{"compound": "Zr3O3N2", "space_group": "Cmcm", "method": "r2SCAN+rVV10 with independent particles and HSE06's gap", "Abbe number": 25.1, "spread of the onset of absorption between polarisations [eV]": 0.53, "electronic permittivity by independent particles": 4.96, "limiting solar efficiency of a film 500 nm thick [%]": 0.0, "absorption coefficient at 589 nm [per μm]": 0.00}
{"compound": "tetragonal O25PTa9", "space_group": "I-4, no. 82", "method": "r2SCAN with independent particles and HSE06's gap", "Abbe number": 28.4, "spread of the onset of absorption between polarisations [eV]": 0.26, "electronic permittivity by independent particles": 4.15, "limiting solar efficiency of a film 500 nm thick [%]": 0.0, "absorption coefficient at 589 nm [per μm]": 0.00}
{"compound": "zavaritskite (BiFO)", "method": "r2SCAN with independent particles and HSE06's gap", "Abbe number": 29.3, "spread of the onset of absorption between polarisations [eV]": 0.89, "electronic permittivity by independent particles": 4.52, "limiting solar efficiency of a film 500 nm thick [%]": 0.0, "absorption coefficient at 589 nm [per μm]": 0.00}
{"compound": "InGa2AlO6", "space_group": "C2/c", "method": "r2SCAN with independent particles and HSE06's gap", "Abbe number": 39.7, "spread of the onset of absorption between polarisations [eV]": 0.62, "electronic permittivity by independent particles": 3.40, "limiting solar efficiency of a film 500 nm thick [%]": 0.1, "absorption coefficient at 589 nm [per μm]": 0.00}
{"compound": "Gd2Mo4O15", "space_group": "P-1", "method": "r2SCAN+U with independent particles and r2SCAN+U's gap", "Abbe number": 14.0, "spread of the onset of absorption between polarisations [eV]": 0.38, "electronic permittivity by independent particles": 4.62, "absorption coefficient at 589 nm [per μm]": 0.00, "limiting solar efficiency of a film 30 nm thick [%]": 0.7}
{"compound": "KScGe2O6", "space_group": "C2/c", "method": "r2SCAN with independent particles and HSE06's gap", "Abbe number": 47.5, "spread of the onset of absorption between polarisations [eV]": 0.19, "electronic permittivity by independent particles": 3.10, "limiting solar efficiency of a film 500 nm thick [%]": 0.0, "absorption coefficient at 589 nm [per μm]": 0.00}
{"compound": "orthorhombic N3NaSi2", "space_group": "Cmc2_1, no. 36", "method": "r2SCAN with independent particles and G0W0's gap", "Abbe number": 57.1, "spread of the onset of absorption between polarisations [eV]": 0.14, "electronic permittivity by independent particles": 3.54, "limiting solar efficiency of a film 500 nm thick [%]": 0.0, "absorption coefficient at 589 nm [per μm]": 0.00}
{"compound": "orthorhombic Ge2O5Sr", "space_group": "Pbam, no. 55", "method": "r2SCAN with independent particles and HSE06's gap", "Abbe number": 45.3, "spread of the onset of absorption between polarisations [eV]": 0.11, "electronic permittivity by independent particles": 3.48, "limiting solar efficiency of a film 500 nm thick [%]": 0.0, "absorption coefficient at 589 nm [per μm]": 0.00}